Task: estimate the Ziman's formula (on r2SCAN's electron-phonon coupling, with PBEsol's spin-orbit correction) result for Al2 Pt1 Ru1 [P4/mmm].
Answer: d ln ρ_e-ph/dT at T = 300 K (r2SCAN, SOC-corrected where applicable) 0.356 % per K

Q: What does Ziman's formula (on r2SCAN's electron-phonon coupling, with PBEsol's spin-orbit correction) give for D03 Ta3W?
A: The d ln ρ_e-ph/dT at T = 300 K (r2SCAN, SOC-corrected where applicable) is 0.355 % per K.

Q: What does Ziman's formula (on r2SCAN's electron-phonon coupling, with PBEsol's spin-orbit correction) give for Hf3C2N [Immm] (spin-orbit: if heavy)?
A: The d ln ρ_e-ph/dT at T = 300 K (r2SCAN, SOC-corrected where applicable) is 0.478 % per K.

Q: What does Ziman's formula (on r2SCAN's electron-phonon coupling, with PBEsol's spin-orbit correction) give for ordered Hf0.75Zr0.25N [P63/mmc]?
A: The d ln ρ_e-ph/dT at T = 300 K (r2SCAN, SOC-corrected where applicable) is 0.406 % per K.

Task: estimate the Ziman's formula (on r2SCAN's electron-phonon coupling, with PBEsol's spin-orbit correction) result for Pt3 Rh1 W2 [Pmn21].
Answer: d ln ρ_e-ph/dT at T = 300 K (r2SCAN, SOC-corrected where applicable) 0.353 % per K

Task: estimate the Ziman's formula (on r2SCAN's electron-phonon coupling, with PBEsol's spin-orbit correction) result for TaNbC2 [R-3m] (spin-orbit: if heavy).
Answer: d ln ρ_e-ph/dT at T = 300 K (r2SCAN, SOC-corrected where applicable) 0.398 % per K

Task: estimate the Ziman's formula (on r2SCAN's electron-phonon coupling, with PBEsol's spin-orbit correction) result for As1 Lu1 Te1 Y1 [R3m] (spin-orbit: if heavy).
Answer: d ln ρ_e-ph/dT at T = 300 K (r2SCAN, SOC-corrected where applicable) 0.353 % per K

Q: What does Ziman's formula (on r2SCAN's electron-phonon coupling, with PBEsol's spin-orbit correction) give for Mo2 N1 Ta1 [P4/nmm] (spin-orbit: if heavy)?
A: The d ln ρ_e-ph/dT at T = 300 K (r2SCAN, SOC-corrected where applicable) is 0.381 % per K.